DFT results

Crystal  Space group  Theory  Other spins edge below the valence band top [eV]  Other spins edge above the conduction band bottom [eV]
monoclinic AcCeTl2S4  P2/m  r2SCAN+rVV10  1.01  0.38
Tl3TiCl6  P21/c  r2SCAN+U+rVV10  1.14  0.53
monoclinic PuK3I6  P2_1/c  r2SCAN+U  0.38  1.74
triclinic Pd3CuO6  P1  r2SCAN+U  0.06  0.53
Tl3WBr8  Cmc21  r2SCAN+U+rVV10  0.13  1.62
rhombohedral MnTi3V2P6O24  R3  r2SCAN+U  0.34  0.13
Co(BC4N4)2·2H2O  C2  r2SCAN+rVV10  0.83  1.93
triclinic TiICl2  P-1  r2SCAN+U+rVV10  0.67  0.60
monoclinic Fe6O7F5  Pm  r2SCAN+U  0.09  1.38
monoclinic C12H12Br2CuN2  C2/c  r2SCAN+rVV10  0.01  0.70
RbCuAsCl6  C2  r2SCAN+U+rVV10  0.05  2.72
Ba7Mn(BO3)6  R-3  r2SCAN+U  0.02  1.19
rhombohedral PtMn3O8  R-3m  r2SCAN+U+rVV10  0.29  0.78
monoclinic PaMn2Rb3O8  C2  r2SCAN+U  1.65  1.39
monoclinic EuCa3N2I2  Pm  DFT (r2SCAN)  2.16  0.19
monoclinic CrTl2NaBr6  P2_1/c  r2SCAN+U+rVV10  0.05  1.55
Li3CmI6  C2  r2SCAN+rVV10  0.22  0.68
BaPtPuO6  P-31c  DFT (r2SCAN)  0.23  0.63
triclinic ScMg2Cl6  P-1  r2SCAN+rVV10  4.37  0.11
hexagonal Gd3WO9B  P6_3  DFT (r2SCAN)  0.06  0.02
TiVO4  Pm  r2SCAN+U  1.54  0.41
triclinic C34H32Cl4CuN6O2  P-1  r2SCAN+rVV10  0.62  2.05
PuO2(SO4)  P21/c  r2SCAN+U  0.01  0.29
orthorhombic BiEuSr2Na3Sb2  Amm2  r2SCAN+rVV10  0.77  0.25